Calculations on monoclinic HfTi₂Ni₂ (C2/m) with DFT (r2SCAN) yield an E_f of -0.30 eV atom⁻¹.
With DFT (r2SCAN), we obtain for ScPt2In2 (Pmmn) an E_f of -0.89 eV atom⁻¹.
Calculations on trigonal RbHf₅N₆ (P3̄m1) with DFT (r2SCAN) yield an E_f of -1.71 eV atom⁻¹.
With DFT (r2SCAN), we obtain for Zr7SnO16 (P1) an E_f of -3.49 eV atom⁻¹.
Calculations on ZnFeCr4O8 (F-43m) with DFT (r2SCAN) yield an E_f of -2.21 eV atom⁻¹.
Calculations on cubic ordered Ta₀.₅Nb₀.₅Re (Fm3̄m) with DFT-PBEsol yield an E_f of -0.34 eV atom⁻¹.
Calculations on orthorhombic Ba₄Ti₇TaAs₈O₄ (Pmmm) with DFT (r2SCAN) yield an E_f of -1.75 eV atom⁻¹.
With DFT (r2SCAN), we obtain for monoclinic Ti₉O₁₇ (Cm) an E_f of -3.26 eV atom⁻¹.
With DFT (r2SCAN), we obtain for rhombohedral ordered Mg₀.₅Hg₀.₅O (R3̄m) an E_f of -1.69 eV atom⁻¹.
Calculations on Sc8B8N3Br (P3m1) with DFT (r2SCAN) yield an E_f of -1.29 eV atom⁻¹.
With DFT (r2SCAN), we obtain for orthorhombic Ca₂TiO₄ (Pbca) an E_f of -3.36 eV atom⁻¹.
With DFT (r2SCAN), we obtain for orthorhombic ZnAl₃GeN₅ (C222₁) an E_f of -1.09 eV atom⁻¹.
Calculations on trigonal LiBiSeI₂ (P3c1) with r2SCAN+D4 yield an E_f of -0.80 eV atom⁻¹.
With hybrid DFT (HSE06), we obtain for CuInGaO4 (P2/m) an E_f of -1.47 eV atom⁻¹.
Calculations on trigonal Ti₂Bi₂N (P3̄m1) with DFT (r2SCAN) yield an E_f of -0.84 eV atom⁻¹.
Calculations on rhombohedral Zr₁₃Nb₆C₁₈O₂ (R3̄m) with DFT (r2SCAN) yield an E_f of -1.01 eV atom⁻¹.